Computed values

DFT-r2SCAN gives B₂O₃ (#5) an ε_elec from r2SCAN of 1.57.
DFT-r2SCAN gives KCr3S5 (C2/m) a V/N of 19 Å3/atom.
DFT-r2SCAN gives CoSbS (R3m) (remark: the magnetic order is undecided) a maximum on-site magnetic moment of 0.27 μB, a volume magnetization μ0M of 0.00 T, a spin polarization ratio at the Fermi energy (absolute value) of 0.0 % and an energy by which FM order is favored over the best competing order of -2.3 meV per magnetic atom.
r²SCANh predicts that K₂InH₂(BH₄) (#2) has a calculated band gap Eg of 1.9 eV.
DFT-r2SCAN gives BaZrF₆ (barium zirconium fluoride) (#225) an enthalpy of formation of -4.1 eV atom⁻¹.
DFT-PBE predicts that RbCuCl₃ (rubidium copper chloride) (#60) has an enthalpy of formation of -1.1 eV atom⁻¹.
r²SCAN+rVV10 gives TlAuBr₄ (thallium gold bromide) (#14) a V/N of 31 Å3/atom.
DFT-HSE06 predicts that Ba₂Cu₃O₄Cl₂ (#139) has a net magnetization of 0.1 μ_B/atom.
G0W0@HSE06 gives VO (vanadium oxide) (#59) (start: HSE06) an Eg (G0W0/HSE06) of 3.32 eV, a minimum spin-conserving direct band gap (HSE06+G0W0) of 3.73 eV, a spin splitting of the conduction band edge (HSE06+G0W0) of 0.00 eV and a VBM spin splitting (G0W0, HSE06 starting point) of 0.00 eV.
r²SCAN+rVV10 gives MnBr₂ (manganese bromide) (#166) a density ρ of 4.48 g/cm3 and an E_coh of 3.36 eV atom⁻¹. Experimentally, MnBr2 (CdI2 type, P-3m1) has a density of 4.385 g/cm³ (298 K, pycnometry in toluene). Experimentally, MnBr2 (P-3m1) has a cohesive energy of 3.09 eV per atom (heats of formation).
DFT-r2SCAN predicts that CeB₄C₂ (#139) has an enthalpy of formation of -0.2 eV atom⁻¹.
DFT-r2SCAN gives MgRh₂In intermetallic (#225) an enthalpy of formation of -0.6 eV atom⁻¹.
DFT-r2SCAN gives LuCmO₃ (#161) an enthalpy of formation of -3.6 eV atom⁻¹.
DFT-HSE06 predicts that 2H-NaTaS₂ has a calculated band gap Eg of 1.0 eV.
r²SCAN+U predicts that Fe₃O₄ (iron oxide) (#24) has an enthalpy of formation of -1.6 eV atom⁻¹. In experiments on Fe3O4 (Fd-3m), the formation enthalpy is -1118.4 kJ/mol.
DFT-PBE gives full-Heusler Co2ZrGa (Fm-3m) a maximum on-site magnetic moment of 0.62 μB, a volume magnetization μ0M of 0.21 T, a spin polarization ratio at the Fermi energy (absolute value) of 95 % and an energy by which FM order is favored over the best competing order of 10 meV per magnetic atom.
DFT-r2SCAN gives Fe₂GeN₃ (#36) a V/N of 11 Å3/atom.
DFT-r2SCAN predicts that Cs₃TlCl₆ (cesium thallium chloride) (#216) has an enthalpy of formation of -1.8 eV atom⁻¹.
DFT-r2SCAN gives LiGaH₄ (lithium gallium hydride) (#9) a net magnetization of 0.0 μ_B/atom.
r²SCANh predicts that Ba₂SnPoO₆ (#87) has an enthalpy of formation of -2.2 eV atom⁻¹.
DFT-PBE predicts that U₄Al₂C₃ (uranium aluminum carbide) (#123) has a V/N of 17 Å3/atom.
PBEsol+DMFT at 600 K with a fixed double counting gives Mo2Co3Si (P63/mmc) (double counting: fixed, kelvin: 600) a proportion of states on the magnetic ions at the poorer edge of the DMFT band gap, defined as 0 if the gap is absent or set by a broad band of 0.0 %.
HSEsol gives Y₂CdSe₄ (yttrium cadmium selenide) (#10) a net magnetization of 0.0 μ_B/atom.
DFT-r2SCAN predicts that Ti₉Os₃Rh₄ intermetallic (#221) has a V/N of 15 Å3/atom.